clean Ru(0001) surface, RuO4 adsorbed on a full inhibitor layer of benzenethiol (bound by PhSH → C6H5S* + ½ H2; 1.9 per nm²), 1.57 nm² surface unit cell, gas-phase pressure of 10 Pa / transition-state theory on rev-vdW-DF2//r²SCAN+rVV10 (remark: not checked against measurements; with estimated vibrations) / log10 of the equilibrium fractional coverage by the intact molecule, ignoring reactions (250 °C) 0.0
amorphous HfO2 surface bearing 6.7 OH groups per nm², tris(methylcyclopentadienyl)yttrium adsorbed, 1.19 nm² surface unit cell, gas-phase pressure of 10 Pa / transition-state theory on r²SCAN+rVV10 (remark: not checked against measurements; crowded by its periodic images; one patch of a glass that a learned potential made) / log10 of the equilibrium fractional coverage by the intact molecule, ignoring reactions (250 °C) -0.9
clean TiN (100) facet, MoO2Cl2 adsorbed on a full inhibitor layer of 1,3-diisopropylimidazol-2-ylidene (bound by IiPr → C9H15N2* + ½ H2; 1.7 per nm²), 1.78 nm² surface unit cell, gas-phase pressure of 10 Pa / transition-state theory on optB88-vdW//r²SCAN+rVV10 (remark: not checked against measurements; its electronic state is in doubt; with estimated vibrations) / log10 of the equilibrium fractional coverage by the intact molecule, ignoring reactions (400 °C) 0.0
bare Cu(111), HfCl4 adsorbed on a full inhibitor layer of octylphosphonic acid (bound by OctPO3H2 → PC8H18O3* + ½ H2; 5.4 per nm²), 1.48 nm² cell, gas at 10 Pa / transition-state theory on rev-vdW-DF2//r²SCAN+rVV10 (remark: not checked against measurements; with estimated vibrations) / log10 of the equilibrium fractional coverage by the intact molecule, ignoring reactions (250 °C) -10.8
bare W(110), MoF6 adsorbed on a full inhibitor layer of (dimethylamino)trimethylsilane (bound by SiMe3(NMe2) → SiC5H14N* + ½ H2; 2.0 per nm²), 1.48 nm² cell, gas at 10 Pa / transition-state theory on rev-vdW-DF2//r²SCAN+rVV10 (remark: not checked against measurements; with estimated vibrations) / log10 of the equilibrium fractional coverage by the intact molecule, ignoring reactions (400 °C) -0.2
β-Si3N4(0001) surface terminated with 6.0 Si-H and 6.0 NH groups per nm², (cyclopentadienyl)tris(dimethylamido)hafnium adsorbed, 1.50 nm² surface unit cell, gas-phase pressure of 10 Pa / transition-state theory on optB88-vdW//r²SCAN+rVV10 (remark: not checked against measurements) / log10 of the equilibrium fractional coverage by the intact molecule, ignoring reactions (250 °C) -6.7
amorphous SiO2 with 4.1 OH per nm², trihydrido(trimethylamine)aluminium adsorbed on a full inhibitor layer of (dimethylamino)trimethylsilane (bound by SiMe3(NMe2) + H* → SiC3H9* + C2H7N; 2.8 per nm²), less one molecule per cell,, 1.45 nm² cell, gas at 10 Pa / transition-state theory on rev-vdW-DF2//r²SCAN+rVV10 (remark: not checked against measurements; one patch of a glass that a learned potential made; the slab has a lower form; with estimated vibrations) / log10 of the equilibrium fractional coverage by the intact molecule, ignoring reactions (250 °C) -7.4
clean Mo(110) surface, (tert-butylimido)tris(dimethylamido)tantalum adsorbed on a full inhibitor layer of (dimethylamino)trimethylsilane (bound by SiMe3(NMe2) → SiC5H14N* + ½ H2; 2.0 per nm²), less one molecule per cell,, 1.54 nm² surface unit cell, gas-phase pressure of 10 Pa / transition-state theory on r²SCAN+rVV10 (remark: not checked against measurements; with estimated vibrations) / log10 of the equilibrium fractional coverage by the intact molecule, ignoring reactions (250 °C) 0.0
a-Al2O3 surface covered with fluorine at 7.2 atoms/nm², tetrakis(ethylmethylamido)hafnium adsorbed, 2.22 nm² surface unit cell, gas-phase pressure of 10 Pa / transition-state theory on ωB97M-V//r²SCAN+rVV10 (remark: not checked against measurements; includes a rearrangement of the surface; one patch of a glass that a learned potential made; the slab has a lower form) / log10 of the equilibrium fractional coverage by the intact molecule, ignoring reactions (250 °C) 0.0